Formula; Space group; Method; Result
SrCl2·6H2O; P321, No. 150; r2SCAN+rVV10; "rms thermal displacement of Sr atoms parallel to c at 298 K 0.107 Å; rms displacement of Sr perpendicular to c at 298 K 0.126 Å; rms thermal displacement of O atoms parallel to c at 298 K 0.172 Å; rms displacement of O perpendicular to c at 298 K 0.146 Å; rms thermal displacement of H atoms parallel to c at 298 K 0.233 Å; rms displacement of H perpendicular to c at 298 K 0.195 Å"
NbOF3; Cmcm; r2SCAN+rVV10; "root mean square displacement (RMSD) of F along the crystallographic a axis at 298 K 0.123 Å; square root of the b-axis mean-square displacement of F at 298 K 0.122 Å; rms thermal displacement of F atoms parallel to c at 298 K 0.131 Å"
Pd3 S2; R32, No. 155; DFT (r2SCAN); "rms thermal displacement of Pd atoms parallel to c at 298 K 0.086 Å; rms displacement of Pd perpendicular to c at 298 K 0.090 Å; rms thermal displacement of S atoms parallel to c at 298 K 0.084 Å; rms displacement of S perpendicular to c at 298 K 0.084 Å"
gittinsite (CaZrSi2O7); -; DFT (r2SCAN); "root mean square displacement (RMSD) of Ca along the crystallographic a axis at 298 K 0.097 Å; square root of the b-axis mean-square displacement of Ca at 298 K 0.072 Å; rms thermal displacement of Ca atoms parallel to c at 298 K 0.130 Å; root mean square displacement (RMSD) of Zr along the crystallographic a axis at 298 K 0.060 Å; square root of the b-axis mean-square displacement of Zr at 298 K 0.059 Å; rms thermal displacement of Zr atoms parallel to c at 298 K 0.061 Å"
RbPbIO6; P6322; DFT (r2SCAN); "rms thermal displacement of Rb atoms parallel to c at 298 K 0.116 Å; rms displacement of Rb perpendicular to c at 298 K 0.148 Å; rms thermal displacement of Pb atoms parallel to c at 298 K 0.131 Å; rms displacement of Pb perpendicular to c at 298 K 0.083 Å; rms thermal displacement of I atoms parallel to c at 298 K 0.114 Å; rms displacement of I perpendicular to c at 298 K 0.081 Å"
Al2 Cu2 S1 Te3; C2, No. 5; r2SCAN+rVV10; "root mean square displacement (RMSD) of Cu along the crystallographic a axis at 298 K 0.126 Å; square root of the b-axis mean-square displacement of Cu at 298 K 0.126 Å; rms thermal displacement of Cu atoms parallel to c at 298 K 0.128 Å; root mean square displacement (RMSD) of Al along the crystallographic a axis at 298 K 0.098 Å; square root of the b-axis mean-square displacement of Al at 298 K 0.103 Å; rms thermal displacement of Al atoms parallel to c at 298 K 0.101 Å"
GaAlS3; Cmc21; r2SCAN+rVV10; "root mean square displacement (RMSD) of Ga along the crystallographic a axis at 298 K 0.084 Å; square root of the b-axis mean-square displacement of Ga at 298 K 0.114 Å; rms thermal displacement of Ga atoms parallel to c at 298 K 0.079 Å; root mean square displacement (RMSD) of Al along the crystallographic a axis at 298 K 0.087 Å; square root of the b-axis mean-square displacement of Al at 298 K 0.103 Å; rms thermal displacement of Al atoms parallel to c at 298 K 0.088 Å"
RuP3O9; P-1; DFT (r2SCAN); "root mean square displacement (RMSD) of Ru along the crystallographic a axis at 298 K 0.067 Å; square root of the b-axis mean-square displacement of Ru at 298 K 0.077 Å; rms thermal displacement of Ru atoms parallel to c at 298 K 0.069 Å; root mean square displacement (RMSD) of P along the crystallographic a axis at 298 K 0.079 Å; square root of the b-axis mean-square displacement of P at 298 K 0.076 Å; rms thermal displacement of P atoms parallel to c at 298 K 0.077 Å"
Al4 As4 Cd1 Se1; R3m, No. 160; DFT (r2SCAN); "rms thermal displacement of Se atoms parallel to c at 298 K 0.092 Å; rms displacement of Se perpendicular to c at 298 K 0.120 Å"
Ag1 Fe1 O8 Se2; C2/m, No. 12; r2SCAN+U; root mean square displacement (RMSD) of Se along the crystallographic a axis at 298 K 0.092 Å
Cd2 Te3 Zn1; Cc, No. 9; r2SCAN+rVV10; "root mean square displacement (RMSD) of Cd along the crystallographic a axis at 298 K 0.148 Å; square root of the b-axis mean-square displacement of Cd at 298 K 0.146 Å; rms thermal displacement of Cd atoms parallel to c at 298 K 0.150 Å; root mean square displacement (RMSD) of Zn along the crystallographic a axis at 298 K 0.136 Å; square root of the b-axis mean-square displacement of Zn at 298 K 0.136 Å; rms thermal displacement of Zn atoms parallel to c at 298 K 0.135 Å"
MnSnO4; I-4m2; r2SCAN+U; "rms thermal displacement of Mn atoms parallel to c at 298 K 0.056 Å; rms displacement of Mn perpendicular to c at 298 K 0.064 Å; rms thermal displacement of Sn atoms parallel to c at 298 K 0.060 Å; rms displacement of Sn perpendicular to c at 298 K 0.056 Å; rms thermal displacement of O atoms parallel to c at 298 K 0.068 Å; rms displacement of O perpendicular to c at 298 K 0.094 Å"
C2 F5 La1 N4 Sr3; Cm, No. 8; DFT (r2SCAN); "root mean square displacement (RMSD) of Sr along the crystallographic a axis at 298 K 0.088 Å; square root of the b-axis mean-square displacement of Sr at 298 K 0.093 Å; rms thermal displacement of Sr atoms parallel to c at 298 K 0.091 Å; root mean square displacement (RMSD) of La along the crystallographic a axis at 298 K 0.077 Å; square root of the b-axis mean-square displacement of La at 298 K 0.080 Å; rms thermal displacement of La atoms parallel to c at 298 K 0.077 Å"
Ba1 Bi2 Ga2 O7; C2, No. 5; DFT (r2SCAN); "root mean square displacement (RMSD) of Ga along the crystallographic a axis at 298 K 0.091 Å; square root of the b-axis mean-square displacement of Ga at 298 K 0.093 Å; rms thermal displacement of Ga atoms parallel to c at 298 K 0.113 Å; root mean square displacement (RMSD) of O along the crystallographic a axis at 298 K 0.125 Å; square root of the b-axis mean-square displacement of O at 298 K 0.123 Å; rms thermal displacement of O atoms parallel to c at 298 K 0.141 Å"
Al2 S2 Se2 Zn1; C2, No. 5; DFT (r2SCAN); "root mean square displacement (RMSD) of Se along the crystallographic a axis at 298 K 0.098 Å; square root of the b-axis mean-square displacement of Se at 298 K 0.097 Å; rms thermal displacement of Se atoms parallel to c at 298 K 0.093 Å; root mean square displacement (RMSD) of S along the crystallographic a axis at 298 K 0.090 Å; square root of the b-axis mean-square displacement of S at 298 K 0.097 Å; rms thermal displacement of S atoms parallel to c at 298 K 0.098 Å"
Ba2LaInS5; Cmc21; r2SCAN+rVV10; "root mean square displacement (RMSD) of Ba along the crystallographic a axis at 298 K 0.092 Å; square root of the b-axis mean-square displacement of Ba at 298 K 0.109 Å; rms thermal displacement of Ba atoms parallel to c at 298 K 0.109 Å; root mean square displacement (RMSD) of La along the crystallographic a axis at 298 K 0.082 Å; square root of the b-axis mean-square displacement of La at 298 K 0.105 Å; rms thermal displacement of La atoms parallel to c at 298 K 0.103 Å"
Ag1 B1 S2; P2_1, No. 4; DFT (r2SCAN); "root mean square displacement (RMSD) of Ag along the crystallographic a axis at 298 K 0.183 Å; square root of the b-axis mean-square displacement of Ag at 298 K 0.208 Å; rms thermal displacement of Ag atoms parallel to c at 298 K 0.156 Å; root mean square displacement (RMSD) of B along the crystallographic a axis at 298 K 0.136 Å; square root of the b-axis mean-square displacement of B at 298 K 0.120 Å; rms thermal displacement of B atoms parallel to c at 298 K 0.103 Å"
Ho(CH3ON)2(HCO2)3; C2, No. 5; DFT (r2SCAN); "root mean square displacement (RMSD) of N along the crystallographic a axis at 298 K 0.210 Å; square root of the b-axis mean-square displacement of N at 298 K 0.137 Å; rms thermal displacement of N atoms parallel to c at 298 K 0.175 Å; root mean square displacement (RMSD) of H along the crystallographic a axis at 298 K 0.281 Å; square root of the b-axis mean-square displacement of H at 298 K 0.240 Å; rms thermal displacement of H atoms parallel to c at 298 K 0.249 Å"
Ga2 S1 Te2; Cc, No. 9; r2SCAN+rVV10; "root mean square displacement (RMSD) of S along the crystallographic a axis at 298 K 0.107 Å; square root of the b-axis mean-square displacement of S at 298 K 0.127 Å; rms thermal displacement of S atoms parallel to c at 298 K 0.099 Å"
Cr1 Li1 O7 P2; P2_1, No. 4; r2SCAN+U; "root mean square displacement (RMSD) of P along the crystallographic a axis at 298 K 0.064 Å; square root of the b-axis mean-square displacement of P at 298 K 0.067 Å; rms thermal displacement of P atoms parallel to c at 298 K 0.065 Å; root mean square displacement (RMSD) of O along the crystallographic a axis at 298 K 0.090 Å; square root of the b-axis mean-square displacement of O at 298 K 0.085 Å; rms thermal displacement of O atoms parallel to c at 298 K 0.093 Å"
Mn1 O8 Se2; C2/m, No. 12; r2SCAN+rVV10; "root mean square displacement (RMSD) of Mn along the crystallographic a axis at 298 K 0.123 Å; square root of the b-axis mean-square displacement of Mn at 298 K 0.134 Å; rms thermal displacement of Mn atoms parallel to c at 298 K 0.078 Å; root mean square displacement (RMSD) of Se along the crystallographic a axis at 298 K 0.118 Å; square root of the b-axis mean-square displacement of Se at 298 K 0.134 Å; rms thermal displacement of Se atoms parallel to c at 298 K 0.087 Å"
Ag2 As1 Cu1 S4; I-4, No. 82; DFT (r2SCAN); "rms thermal displacement of S atoms parallel to c at 298 K 0.135 Å; rms displacement of S perpendicular to c at 298 K 0.122 Å"
Ca1 Sn5 Te6; C2/m, No. 12; r2SCAN+rVV10; "root mean square displacement (RMSD) of Te along the crystallographic a axis at 298 K 0.117 Å; square root of the b-axis mean-square displacement of Te at 298 K 0.114 Å; rms thermal displacement of Te atoms parallel to c at 298 K 0.119 Å"
Ag2B2Se3S; C2; DFT (r2SCAN); "root mean square displacement (RMSD) of Se along the crystallographic a axis at 298 K 0.111 Å; square root of the b-axis mean-square displacement of Se at 298 K 0.091 Å; rms thermal displacement of Se atoms parallel to c at 298 K 0.089 Å; root mean square displacement (RMSD) of S along the crystallographic a axis at 298 K 0.088 Å; square root of the b-axis mean-square displacement of S at 298 K 0.088 Å; rms thermal displacement of S atoms parallel to c at 298 K 0.090 Å"